Simulation summary

crystal, space group, system, method, remark, result
ZnTa2BrCl5, "Cm, No. 8", -, r2SCAN+D3(BJ), -, formation energy -1.15 eV/atom
HfZrNb2N4, P3m1, -, HSEsol, -, calculated band gap 0.00 eV
silver gold antimonide (AgAu3Sb), "C2/c, No. 15", -, HSE06, -, density of states within about 0.4 eV of the Fermi level 0.279 states/eV per atom
Rh5Sc2B2Ge, "P4/mbm, No. 127", -, rev-vdW-DF2, -, density of states within about 0.4 eV of the Fermi level 0.274 states/eV per atom
Ga6P5As, "P31m, No. 157", "P-site S (S_P) (site 2 of 2), substituted fraction x = 1/15", HSE06, -, calculated widest gap near the Fermi level 1.738 eV; calculated gap between filled and empty levels 0.000 eV
barium palladium germanide (BaPdGe3), -, "(100) surface slab, ~9 Å thick, outermost Pd replaced by Ni", HSE06, doubtful, density of states within about 0.2 eV of the Fermi level 0.341 states/eV per atom
calcium tin selenide (CaSn2Se3), "C2/m, No. 12", "(0 1 0) facet, 19.0 Å thick film", r2SCAN, -, mean distance to the nearest neighbour 2.916 Å; distance between the film's outermost nuclei 16.77 Å; shortest distance between two atoms 2.815 Å
(1 0 1)-oriented intermetallic FeBi2 surface, "I4/mcm, No. 140", 8.7 Å thick film, HSE06, doubtful, work function 3.90 eV
silver manganese iodide (Ag2MnI4), "P-42m, No. 111", "Mn-site Cu (Cu_Mn), substituted fraction x = 1/4", MACE-MPA-0 (machine-learned potential), doubtful: it includes the strain energy of another functional's geometry, substitution energy 0.98 eV
(1 1 0)-oriented intermetallic CaMgAgGa surface, "F-43m, No. 216", 9.8 Å thick film, LDA, doubtful, density of states within about 0.2 eV of the Fermi level 0.393 states/eV per atom
molybdenum aluminum sulfide (Mo4AlS8), "I-4m2, No. 119", "(0 0 1) facet, 9.7 Å thick film", HSE06, -, electron affinity 4.91 eV
ThCr2Si2-type Co2NpSi2, -, -, HSE06, not the ground state, density of states within about 0.4 eV of the Fermi level 0.338 states/eV per atom; spin polarisation near the Fermi level 31.47 %; largest spin moment on one atom 3.163 μB
Ga3In4P6As, "R3m, No. 160", "P-site Sb (Sb_P) (site 1 of 6), substituted fraction x = 1/18", PET-OMat-S+D3(BJ) (machine-learned potential), -, substitution energy 0.37 eV
Ni4Yb2AsP3, "Amm2, No. 38", -, r2SCAN, -, bulk modulus 131 GPa
intermetallic VMnIrNi, "Pmmm, No. 47", "neutral Mn-on-Ir antisite defect (Mn_Ir), 32-site supercell, all Δμ = 0 relative to the elemental phases", N12, doubtful: it includes the strain energy of another functional's geometry, formation energy 1.33 eV
indium aluminum phosphide (InAl3P4), "Pc, No. 7", "In-site Zn (Zn_In), substituted fraction x = 1/4", r2SCAN, -, lattice constant a 7.542 Å; lattice constant b 6.812 Å; lattice constant c 7.521 Å; mean distance from the doped site to its 4 nearest neighbours 2.383 Å; change in volume per atom -1.529 %
(1 0 1)-oriented intermetallic CaSc2Pt3 surface, "P4/mmm, No. 123", 12.4 Å thick film, rev-vdW-DF2, doubtful: it includes the strain energy of another functional's geometry, surface energy 1.69 J/m2
(1 1 0)-oriented Tl5Br4I surface, "I4/mmm, No. 139", 10.0 Å thick film, r2SCAN, -, surface energy 0.09 J/m2
YSc3Cu4, P4/mmm, "neutral Sc vacancy (site 2 of 3), 32-atom cell, from the pure elements", r2SCAN, -, formation energy 1.90 eV
intermetallic IrRh3, -, "(111) surface slab, ≈11-Å-thick layer", PBEsol, -, lattice constant a 5.362 Å; mean distance to the nearest neighbour 2.649 Å; height between the outermost atoms 8.685 Å
intermetallic Au2Ag, "Pnma, No. 62", -, WC, -, density of states within about 0.4 eV of the Fermi level 0.277 states/eV per atom
intermetallic MgY3Ni8, "Cm, No. 8", "neutral missing Ni atom (V_Ni) (site 2 of 4), 36-atom supercell", BEEF-vdW, -, density of states within about 0.4 eV of the Fermi level 0.783 states/eV per atom
(1 0 1)-oriented intermetallic Ca3Ag2Zn surface, "P4/mmm, No. 123", 13.8 Å thick film, r2SCAN, -, surface energy 0.82 J/m2
Rh3CuGa4, I4/mmm, -, vdW-DF3-opt2, -, density of states within about 0.2 eV of the Fermi level 0.319 states/eV per atom
calcium vanadium oxide (CaV2O5), "Pmmn, No. 59", "Ca-site Sb (Sb_Ca), substituted fraction x = 1/4", SOGGA, doubtful, net spin moment of the cell 0.009 μB; largest spin moment on one atom 1.073 μB
Sc4Co3Zn, P4/mmm, "Cu substituting for Zn, 1 in 4", r2SCAN+rVV10, doubtful, net spin moment of the cell 3.115 μB
intermetallic Ti2Ru3Ir3Al4, "Imm2, No. 44", "Ir-site Rh (Rh_Ir) (next to 6 Al, 4 Ir, 2 Ru and 2 Ti), substituted fraction x = 1/6", LDA, -, density of states within about 0.4 eV of the Fermi level 0.287 states/eV per atom
lanthanum palladium aluminum silicide (La2Pd3AlSi4), "P-4m2, No. 115", -, HSE06, -, density of states within about 0.4 eV of the Fermi level 0.265 states/eV per atom
intermetallic RuAl2, "Fddd, No. 70", "Ru-site Mn (Mn_Ru), dopant: Mn, 12.5%", PBEsol+DMFT, -, largest lasting moment of a d shell in the paramagnet 1.231 μB; largest instantaneous moment of a d shell 2.181 μB
TiRhCu, I4mm, "(110) surface, 11.1 Å film", HSE06, -, density of states within about 0.2 eV of the Fermi level 0.411 states/eV per atom
CaBe2Ge2-type Pd2SrSb2, -, -, LDA, -, density of states within about 0.2 eV of the Fermi level 0.475 states/eV per atom
intermetallic V8W, "I4/mmm, No. 139", -, MACE-MPA-0 (machine-learned potential), without LO-TO splitting, highest zone-center phonon 261 cm-1